DFT results

crystal, space group, lab value, method, result
CsBaCoF6, Imma, -, r2SCAN+U, "electrons per atom (filled shells, Cs 5p) 6.0; band centre from the valence band top (filled shells, Cs 5p) -4.80 eV; electrons per atom (filled shells, Ba 5p) 5.9; band centre from the valence band top (filled shells, Ba 5p) -8.91 eV; electrons per atom (filled shells, Co 3d) 6.6; band centre from the valence band top (filled shells, Co 3d) -4.42 eV"
Sr2Ni(SeO3)3, P-1, -, r2SCAN+U, electron effective mass 6.40 electron masses
SrPdZn, Pnma, -, r2SCAN meta-GGA, mean Bader charge (Sr) 1.32 e; mean Bader charge (Pd) -1.18 e; mean Bader charge (Zn) -0.15 e
BaCu7Zn5, Imm2, -, r2SCAN meta-GGA, interband ε2 (3 eV) 8.3; interband ε2 (5 eV) 5.1
Li2CeCoO4, I-42m, -, r2SCAN+U, electron effective mass 12.00 electron masses
Sr2Zn3Ga4Al, P-4m2, -, r2SCAN meta-GGA, colour CIELAB (L*) 79; colour CIELAB (a*) -1; colour CIELAB (b*) 1; colour CIELAB (C*) 2
NdFe2Si2, I4/mmm, -, r2SCAN meta-GGA, shear modulus 70.2 GPa; Young's modulus 176 GPa; Poisson ratio 0.26; density 6.29 g/cm³; hydrostatic bulk modulus 121 GPa; universal anisotropy index 0.27
NiPdPt2O6, Cmmm, -, r2SCAN+U, distance to the next valence band of its spin 0.83 eV
RbFeSi3O8, P-1, -, r2SCAN+U, hole mass (at 3° from c) 5.0 m_e; hole mass (at 20° from [1−10]) 18 m_e; hole mass (at 14° from the normal to the ac plane) 44 m_e
Fe2TiO4, P21, "Fe2TiO4 (ulvöspinel, Fd-3m): saturation moment per atom 0.029 μB (in a saturating field, approximate; weak net moment of a nominal antiferromagnet)", r2SCAN+U, magnetic moment 0.0 μB per atom
sabinaite (Na4Zr2TiO4(CO3)4), -, -, r2SCAN meta-GGA, distance to the next valence band 0.00 eV
FePTe, P21/c, -, r2SCAN meta-GGA, gap slope with pressure 15.2 meV/GPa; calculated gap slope with log volume -1.96 eV; calculated least direct gap slope with log volume -1.43 eV; hydrostatic bulk modulus 129 GPa